Crystal	Case	Method	Remark	Intrinsic activation energy of the surface step, from the adsorbed reactant [eV]
loss of a C atom from COH* to the Al/Rh-terminated RhAl(110) surface, leaving OH* + C*	-	optB88-vdW//rev-vdW-DF2	the same calculation in rev-vdW-DF2 missed its lab check	0.89
the reaction SiOC(CH3)(CHC(CH3)(O))* → acac* + Si* on Ni/Si-terminated NiSi(010) (axes b < a < c)	acac: acetylacetonate	r2SCAN+rVV10//rev-vdW-DF2	the same calculation in rev-vdW-DF2 missed its lab check	0.99